Simulation summary

Ni2Si0.375Ge0.625O4 (Fd-3m, #227), random alloy; r²SCAN+U; E_f: -1.76 eV per atom
α-quartz SiO2 (P3221), Zr on Si's site next to interstitial Li; DFT-HSE06; binding energy for (Zr_Si-Li_i)^{+} formed from Zr_Si^{0} + Li_i^{+} (positive if bound): 0.13 eV; binding energy for (Zr_Si-Li_i)^{0} formed from Zr_Si^{0} + Li_i^{0} (positive if bound): 1.41 eV
C49 ZrSi2, Si and Zr on each other's sites, charge: 0; DFT-r2SCAN; swap energy ΔE_swap for two nearby atoms: 3.82 eV
K8Na3Tl13 (R-3m, #166), (01-12) facet, terminated by a half layer of Na, with K beneath; DFT-r2SCAN; electron work function: 2.28 eV
BiPS4 (Ibca, #73), point defect H_i; DFT-HSE06; (+/-) defect level above the top of the valence band: 2.12 eV; (+/-) defect level below the bottom of the conduction band: 0.17 eV
monoclinic HfO2 (P21/c, #14), Sr_Hf-Mg_Hf pair; DFT-HSE06 (remark: the host may rearrange around Mg_Hf–Sr_Hf(-2)); μ_spin(q = -2): 0 μB
BeSeO3·H2O (P212121, #19), point defect V_O, site 4a: 0.23 0.42 0.14; r²SCAN with HSE06 band edges (remark: further charges may be stable); (2+/0) defect level above the top of the valence band: 2.58 eV; (2+/0) defect level below the bottom of the conduction band: 4.00 eV
NaS2 (I-42d), F on S's site, site 16e at 0.03 0.25 0.3; r²SCAN with HSE06 band edges (remark: further charges may be stable); PL FWHM (300 K, electron capture, initial charge 0): 0.40 eV
Mo0.5Sn0.5O2 (P42/mnm, #136), random alloy; r²SCAN+U; E_f: -2.00 eV per atom
ordered CuAlSe0.5S1.5 (C2, #5), (110) facet, Se-terminated, with Al beneath and, on the other side, Cu-terminated, with S and Cu beneath; DFT-r2SCAN; mean surface energy γ: 0.57 J/m2; half the trace of the mean surface stress tensor (tensile positive): 0.0 N/m
YAG (Y3Al5O12), point defect Cu_Y; DFT-HSE06; (0/-) defect level above the top of the valence band: 1.06 eV; (0/-) defect level below the bottom of the conduction band: 5.24 eV; (-/2-) defect level above the top of the valence band: 3.99 eV; (-/2-) defect level below the bottom of the conduction band: 2.31 eV
C18H14CuN8 (P-1, #2), (010) facet, N-terminated, with C (out of CH), N, H, H, C, C, H (out of CH), C, C, CNH, H, C and C beneath, from the bulk band edges; DFT-HSE06; ionization potential (IP): 7.10 eV
ScI3 (R-3, #148), point defect Cu_i; r²SCAN+rVV10 with HSE06 band edges (remark: further charges may be stable); ZPL (h⁺ capture at q = 0): 2.44 eV; reorganisation energy λ for hole capture by a centre of charge 0: 0.39 eV; mean energy of the phonons coupled to hole capture by a centre of charge 0: 22 meV; lower-bound estimate of the Huang–Rhys parameter S for hole trapping in charge state 0: 17.9; classical barrier for nonradiative hole capture in charge state 0: 2.71 eV; emission peak energy for radiative hole capture in charge state 0: 2.06 eV
2H-CuAlO2 (P63/mmc, #194), (10-11) facet, terminated by a half layer of Al, with O beneath, from the bulk band edges; DFT-r2SCAN; electron affinity: 1.84 eV
K2NdP2S7 (P21/c, #14), (001) facet, KS-terminated, with P beneath, from the bulk band edges; DFT-HSE06 (remark: 4f levels left out); electron affinity: 2.80 eV
La8Nb7O22 (Ccc2, #37), (010) facet, terminated by a half layer of NbO2, with La2O2 beneath; DFT-r2SCAN; γ_surf: 1.62 J/m2
CsRb3KHg (P21/m, #11); DFT-r2SCAN; absolute value of the spin moment μS at the Hg site (SOC included): 0.16 μB
Cu3Al (Pmmn, #59), (001) facet, CuAl-terminated, with 2 Cu beneath; DFT-r2SCAN; average surface stress (fxx + fyy)/2 (positive in tension): 1.1 N/m
SrRuO3 (R-3c, #167), (10-11) facet, terminated by a half layer of Ru, with O beneath; DFT-r2SCAN; average surface stress (fxx + fyy)/2 (positive in tension): -2.3 N/m
LaAuSe2 (Pbcm, #57), (110) facet, terminated by 2 Se, with LaSe beneath; r²SCAN+rVV10; average surface stress (fxx + fyy)/2 (positive in tension): 0.1 N/m
LaZn2Al (Cmcm, #63), (001) facet, Zn-terminated, with Zn beneath and, on the other side, LaAl-terminated, with Zn beneath; DFT-r2SCAN; mean surface energy γ: 1.17 J/m2; half the trace of the mean surface stress tensor (tensile positive): 0.6 N/m
CaMg2Sb2 (P-3m1, #164), (10-11) facet, Mg-terminated, with Sb beneath; r²SCAN+rVV10; γ_surf: 0.57 J/m2
pyrochlore Bi2Pt2O7, (110) facet, terminated by 2 O, with BiPt beneath, from the bulk band edges; DFT-HSE06; ionization potential (IP): 5.95 eV
AlN, N_i-S_N pair; DFT-HSE06 (remark: the host may rearrange around S_N–N_i(-2)); (0/2-) defect level above the top of the valence band: 4.53 eV; (0/2-) defect level below the bottom of the conduction band: 1.07 eV
IrSbS (Pca21, #29), (100) facet, SbS-terminated, with Ir beneath; DFT-r2SCAN; occupied surface-state level above the bulk VBM: 0.51 eV; E_CBM − ESS (lowest unoccupied surface state): 0.39 eV; average surface stress (fxx + fyy)/2 (positive in tension): -0.3 N/m
MgIn2S4 (Fd-3m, #227), (100) facet, terminated by a half layer of Mg, with In2S4 beneath, from the bulk band edges; DFT-r2SCAN; electron affinity: 4.41 eV
ZnSbAsO6 (P-31c, #163), (10-13) facet, terminated by a half layer of O, with SbO2, Zn, SbO2, 2 O and O beneath, from the bulk band edges; DFT-HSE06; ionization potential (IP): 9.00 eV
HgCd2S3 (Cmc21), Fe on Cd's site; r²SCAN+rVV10 with HSE06 band edges (remark: further charges may be stable); number of unpaired electrons per defect of charge +1: 5; number of unpaired electrons per defect of charge 0: 4
Ag3AsO4 (P-43n, #218), neutral point defect V_Ag, Ag-rich conditions; DFT-r2SCAN; defect formation enthalpy ΔHf: 0.71 eV
zinc-blende GaP (F-43m), interstitial P; DFT-HSE06 (remark: further charges may be stable); (3+/+) defect level above the top of the valence band: 0.14 eV; (3+/+) defect level below the bottom of the conduction band: 2.13 eV; (+/0) defect level above the top of the valence band: 0.75 eV; (+/0) defect level below the bottom of the conduction band: 1.51 eV; (0/-) defect level above the top of the valence band: 1.40 eV; (0/-) defect level below the bottom of the conduction band: 0.86 eV
zinc-blende BP (F-43m), S on P's site, in the growth that favours it most; r²SCAN with HSE06 band edges (remark: further charges may be stable); E_f(q = +1, EF = E_VBM): 0.22 eV; E_f(q = 0, EF = E_VBM): 2.13 eV
NaHgPO4 (Cmcm, #63), (010) facet, terminated by a half layer of O, with Hg beneath, from the bulk band edges; DFT-HSE06; electron affinity: 4.45 eV